First-principles data

tetragonal La2FeAlO6 in P4/mmm (at 6 gigapascals) was studied in PBE, where its near-Fermi-level density of states (DOS, window half-width ≈ 0.2 eV) equals 0.262 states/eV per atom and its DOS spin polarization near EF equals -57.58 %.
trigonal ZrW2N3 in P-3m1 was studied in rev-vdW-DF2, where its near-Fermi-level density of states (DOS, window half-width ≈ 0.2 eV) equals 0.465 states/eV per atom.
hexagonal NbMoSe4 in P-6m2 was studied in LDA, where its near-Fermi-level density of states (DOS, window half-width ≈ 0.2 eV) equals 0.471 states/eV per atom.
Within LDA, Mo2Co in Fm-3m (at 10 GPa) is found to have a near-Fermi-level density of states (DOS, window half-width ≈ 0.2 eV) of 1.282 states/eV per atom and an average vF of 3.403 10⁵ m/s.